Computed values

La2MoO6 (space group P31m)
functional: r2SCAN
formation energy from the elements: -2.80 eV atom⁻¹

Cs2CrTiCl6 (space group C2/m)
functional: r2SCAN+U
formation energy from the elements: -1.94 eV atom⁻¹

PbBe2TiO5 (space group R3m)
functional: r2SCAN
net magnetic moment μ: 0.00 μB/atom

Pb5As3O9Cl (space group P63/m)
functional: HSE06
computed smallest valence-to-conduction band separation at the same k-point: 3.71 eV